DFT results

| Compound | Space group | Theory | Result |
|---|---|---|---|
| cubic CrMn3Pt12 | No. 229 | DFT-PBEsol | ρ 18.34 g/cm^3; ⟨d_NN⟩ 2.728 angstrom; a 7.738 angstrom; average distance from Mn to its 12 nearest neighbors 2.739 angstrom; average distance from Cr to its 12 nearest neighbors 2.726 angstrom |
| orthorhombic AgCuIn2S8Sb2 | No. 44 | DFT-r2SCAN | ρ 4.803 g/cm^3; ⟨d_NN⟩ 2.458 angstrom; a 7.499 angstrom; b lattice parameter 7.609 angstrom; c-axis length 10.92 angstrom; average distance from Ag to its 4 nearest neighbors 2.476 angstrom |
| orthorhombic GaInO4Sr | No. 74 | DFT-HSE06 | ρ 5.814 g/cm^3; ⟨d_NN⟩ 2.095 angstrom; a 6.309 angstrom; b lattice parameter 6.620 angstrom; c-axis length 9.194 angstrom; average distance from In to its 6 nearest neighbors 2.194 angstrom |
| tetragonal ordered Mo0.5W0.5Fe2Pt3 | No. 139 | DFT-r2SCAN | ρ 16.12 g/cm^3; ⟨d_NN⟩ 2.704 angstrom; a 3.864 angstrom; c-axis length 23.10 angstrom; average distance from Mo to its 12 nearest neighbors 2.762 angstrom; average distance from W to its 12 nearest neighbors 2.762 angstrom |